First-principles data

| Compound | Space group | Theory | Remark | Magnetic moment [μB/atom] |
|---|---|---|---|---|
| HgCd2SeS2 | Imm2 | r²SCAN+rVV10 | - | 0.0 |
| strontiofluorite (SrF<sub>2</sub>) | - | r²SCAN+rVV10 | - | 0.0 |
| PbTi2O5 | Pbam | r2SCAN | - | 0.0 |
| LiAlSi<sub>3</sub>C<sub>4</sub> | P6<sub>3</sub>mc | r2SCAN | - | 0.0 |
| Ba<sub>9</sub>La<sub>2</sub>Ti<sub>12</sub>O<sub>36</sub> (barium lanthanum titanium oxide) | Cm | r2SCAN | - | 0.0 |
| W<sub>6</sub>O<sub>15</sub>N | P2/m | r2SCAN | the magnetic order is undecided | 0.0 |
| CuCdGe3As5 | Cc | r²SCAN+rVV10 | - | 0.0 |
| TiMo<sub>4</sub>Al<sub>3</sub> intermetallic | Im-3m | r2SCAN | - | 0.0 |
| InGaN<sub>2</sub> (indium gallium nitride) | I-42d | r2SCAN | - | 0.0 |
| Os2TaIn | Fm-3m | r²SCAN+rVV10 | - | 0.0 |
| BaGa<sub>2</sub>Al<sub>2</sub>Se<sub>7</sub> (barium gallium aluminum selenide) | Pmn2<sub>1</sub> | r2SCAN | - | 0.0 |
| Nd2Hf2O7 | Fd-3m | r2SCAN | 4f moments left out | 0.0 |
| Hf<sub>2</sub>B<sub>2</sub>N | P-6m2 | r2SCAN | - | 0.0 |
| RbZn<sub>2</sub>Sb<sub>2</sub> (rubidium zinc antimonide) | Pnma | r2SCAN | - | 0.0 |
| Hf<sub>2</sub>BeGeTe | P-6m2 | r²SCAN+rVV10 | - | 0.0 |
| Cs3Al3OSe4S | P-1 | r2SCAN | - | 0.0 |
| Cs<sub>3</sub>In<sub>13</sub>As<sub>10</sub> (cesium indium arsenide) | R3m | r²SCAN+rVV10 | - | 0.0 |
| KLa5Ti5O18 | R3 | PBEsol | - | 0.0 |
| CdSn<sub>2</sub>O<sub>5</sub> (cadmium tin oxide) | C2/c | r²SCAN+rVV10 | - | 0.0 |
| BaSr3Er2Nb2O12 | Cm | r²SCAN+rVV10 | 4f moments left out | 0.0 |
| Ta2CAs2 | R-3m | rev-vdW-DF2 | - | 0.0 |
| Li<sub>4</sub>Bi<sub>3</sub> intermetallic | I4/mmm | vdW-DF3-opt2 | - | 0.0 |
| Zn4Al2Te5 | I41/amd | r²SCAN+rVV10 | - | 0.0 |
| BiIn<sub>4</sub>Te<sub>3</sub> (bismuth indium telluride) | Pm-3m | r²SCAN+rVV10 | - | 0.0 |
| InAs (indium arsenide) | P4<sub>2</sub>/mnm | r²SCAN+rVV10 | - | 0.0 |
| TcAlSi (technetium aluminum silicide) | P4/nmm | HSEsol | - | 0.0 |
| HfTiB<sub>4</sub> (hafnium titanium boride) | P6/mmm | r2SCAN | - | 0.0 |
| La<sub>2</sub>HPO<sub>2</sub> | Cm | r²SCAN+D4 | - | 0.0 |
| V<sub>3</sub>Ir<sub>2</sub>Pt intermetallic | P4/mmm | r2SCAN | - | 0.0 |
| In<sub>2</sub>O<sub>2</sub>F | Ibca | r²SCAN+rVV10 | - | 0.0 |
| CdAs<sub>2</sub> (cadmium arsenide) | I4<sub>1</sub>22 | r2SCAN | - | 0.0 |
| VRuB<sub>2</sub> (vanadium ruthenium boride) | Pmc2<sub>1</sub> | r2SCAN | the magnetic order is undecided | 0.0 |